Calculated properties

monoclinic hafnium oxide, sulfur dopant on an oxygen site complexed with a tin dopant on a hafnium site, charge -1, spin 1/2, on the O site with 3 Hf at a mean 2.08 Å, about C1 symmetry, nucleus: O with 2 Hf at 2.01 to 2.09 Å and 1 Sn at 2.04 Å, 2.04 Å from the atom with the most spin by DFT-HSE06 (remark: this charge is never the stable one) -> principal ¹⁷O hyperfine value (smallest in size) -35.9 MHz, principal ¹⁷O hyperfine value (middle in size) -36.0 MHz, principal ¹⁷O hyperfine value (largest in size) -54.9 MHz, core-polarization part of the isotropic ¹⁷O hyperfine coupling 4.44 MHz